With DFT (r2SCAN), we obtain for Cs$_2$SnBr$_2$Cl$_2$I$_2$ [#69] an ε(0) of 6.9. With r2SCAN+D4, we obtain for Mg$_6$SeS$_5$ [#189] an ε(0) of 13.2. With r2SCAN+D3(BJ)-ATM, we obtain for ScCa2BiO6 [R3] an ε(0) of 16.1. Calculations on ordered RbMg$_{0.5}$Cd$_{0.5}$F$_3$ [#225] (biaxially strained by +1.5% in the (001) plane) with DFT (PBEsol) yield an ε(0) of 8.8. Calculations on SrN$_3$Cl [#11] with DFT (r2SCAN) yield an ε(0) of 8.0. With DFT (PBEsol), we obtain for CsLiPtF$_6$ [#149] (in the RbLiPtF$_6$ lattice) an ε(0) of 5.0. With DFT (r2SCAN), we obtain for RbAgBr$_2$ [#166] an ε(0) of 8.0. With DFT (PBEsol), we obtain for LiZn$_2$GaS$_4$ [#121] (under 10 GPa) an ε(0) of 7.7. With DFT (r2SCAN), we obtain for Ga$_3$BP$_4$ [#160] (ε_[0001] = -1%, uniaxial) (remark: doubtful) an ε(0) of 11.0. Calculations on Na$_2$HgSiSe$_4$ [#121] with DFT (r2SCAN) yield an ε(0) of 10.9. With DFT (PBEsol), we obtain for Al$_2$S$_2$Te [#109] an ε(0) of 8.5. As measured, unstrained Mg3V2O8 (Cmce) has a static permittivity of 9.4 (ceramic, microwave frequency). With DFT (PBEsol), we obtain for Mg3V2O8 [Cmce] (+1% biaxial strain in the (001) plane) an ε(0) of 9.8. With DFT (PBEsol), we obtain for Y2Ag2TeSSe2 [Cm] (remark: doubtful) an ε(0) of 19.3. Calculations on BeZn3S4 [R3m] (+2.4% uniaxial strain along [1-100], other dimensions held) with DFT (r2SCAN) yield an ε(0) of 8.7. Calculations on ordered Cs$_{0.5}$K$_{0.25}$Rb$_{0.25}$CaSb [#107] (-1.5% uniaxial deformation along [100], cell otherwise fixed) with DFT (r2SCAN) yield an ε(0) of 10.8. Experimentally, SiO2 (amorphous, silica glass) has a static permittivity of 3.8 (298 K). Calculations on pyrite-type SiO2 [Pa-3] with AM05 yield an ε(0) of 14.6.